## H adatom on clean Rh(111), at an adsorbate coverage of 1.01 per square nanometre
vdW-DF2 results
shortest bond from adsorbate H to surface Rh: 1.86 Å

## SiH2I2 adsorbed on Si-terminated MnP-type RhSi(011) (axes b < a < c) precovered with 1.9 acac per nm², 1.58 nm² cell, acac: acetylacetonate
rev-vdW-DF2 results
remark: an adsorbed state may be short-lived; it may split as it lands
shortest bond from adsorbate H to surface Rh: 1.89 Å
longest I-Si bond length within the adsorbate: 2.52 Å
longest Si-H bond length within the adsorbate: 1.55 Å